First-principles data

Calculations on an H atom (neighbours Ga at 1.66 Å (which has 3 O), Zn at 1.71 Å (2 O); nearest O at 2.83 and 2.92 Å) at an O vacancy holding one H (charge +1; as H on metal; the missing O was bonded to 2 Ga and 1 Zn; nearest metals Ga at 1.8 Å, Zn at 2.0 Å, Ga at 2.8 Å, Ga at 3.5 Å and Ga at 3.6 Å) in Ga-Zn-O in the amorphous phase (Ga:Zn at. ratio 1:1) with HSE06 on r²SCAN geometries (remark: such values missed their lab check, which had only other elements; a learned potential made the glass) yield an electric quadrupole coupling constant C_Q of the ²H nucleus of 0.086 MHz and an EFG asymmetry parameter η of 0.17.

With HISS, we obtain for interstitial H in amorphous In-Mg oxide (In:Mg = 5:1) (145-atom sample no. 1) (remark: a learned potential made the glass; not checked against measurements) a level depth EC − ε(+1/-1) with each charge at its own most stable site (charge -1 limited to the hydride form) of -0.86 eV and an energy of the conduction band minimum relative to the (+1/-1) transition level, between each charge state's most favourable site of -0.75 eV.